DFT results

## V2SrO5 (space group Pmmn, no. 59)
LDA+U results
largest on-site spin moment: 0.971 μB

## PdCoY4 (space group C2/c, no. 15), (0 0 1) face, d_slab = 10.2 Å
DFT (LDA) results
vacuum work function: 2.44 eV

## HfTiGe4 (space group C2/m)
PET-OMat-S (machine-learned potential) results
G_VRH: 58.50 GPa
polycrystalline Young's modulus (Hill): 147.7 GPa
ν (Hill average): 0.263
v_L (polycrystal): 4.686 km/s
polycrystalline transverse sound velocity: 2.658 km/s
θ_D from elastic constants: 340.4 K

## SnSb2Te4 (space group R-3m), Hg substituting for Sb, 1 in 8
r2SCAN+rVV10+SOC results
remark: doubtful: it includes the strain energy of another functional's geometry
substitution energy: 0.10 eV

## CuSrP (space group P-6m2, no. 187)
DFT (PBEsol) results
electronic density of states near the Fermi level (within about 0.4 eV): 0.261 states/eV per atom

## MnCu2Ga (space group P4/mmm)
DFT (r2SCAN) results
cell length a: 3.689 angstrom
c: 3.767 angstrom

## Rb2ReCl6 (space group Fm-3m), neutral Re vacancy, 36-atom cell, from the pure elements
PET-OMat-S (machine-learned potential) results
remark: not the ground state
defect formation enthalpy ΔH_f: 5.99 eV

## phenacite-type trigermanium tetranitride, (10-10) face, d_slab = 13.9 Å
hybrid DFT (HSE06) results
E_vac − E_CBM: 5.06 eV